According to HSEsol, substitutional sulfur on the oxygen site in La3BiO (R-3m) (1 out of 9) has a DOS near E_F (about ±0.4 eV) of 0.834 states/eV per atom.

At the SevenNet-0 (machine-learned potential) level, Ba4Zn2AsP3 (P1) shows a volume per atom of 31.6 Å^3/atom.

According to PBEsol, the (100) CaNi4Sb2 surface (P42/mnm) (11.3 Å thick) has a DOS near E_F (about ±0.2 eV) of 0.893 states/eV per atom.

At the MGGAC level, the (100) Ru2Si surface (C2/m) (9.7 Å thick) shows an E_vac − E_F of 4.14 eV.